When the elementary step NCCN* → 2CN* on the Ru(10-15) surface is calculated with harmonic transition-state theory on RPBE//rev-vdW-DF2, the log10 of the forward rate constant in s⁻¹ (200 °C) is 12.5, the log10 of the forward rate constant in s⁻¹ (300 °C) is 12.7, the log10 of the forward rate constant in s⁻¹ (400 °C) is 12.9 and the log10 of the backward rate constant in s⁻¹ (300 °C, per site at unit coverages) is -5.9.
We ran harmonic transition-state theory on optB88-vdW//rev-vdW-DF2 on the reaction N(CH3)3* → CH3N(CH2)CH3* + H* on Mo(110) (remark: the same calculation in rev-vdW-DF2 missed its lab check on barriers) and found that its log10 of the forward rate constant in s⁻¹ (200 °C) is 6.9, its log10 of the forward rate constant in s⁻¹ (300 °C) is 7.9, its log10 of the forward rate constant in s⁻¹ (400 °C) is 8.6, its log10 of the backward rate constant in s⁻¹ (300 °C, per site at unit coverages) is 1.6 and its log10 of the reaction probability per collision from the gas (300 °C) is 0.0.